First-principles data

Crystal & Space group & Method & Enthalpy of formation [eV/atom] \\
\hline
Pd$_{4}$Cu$_{2}$InSn & Cmmm & mBEEF & -0.5 \\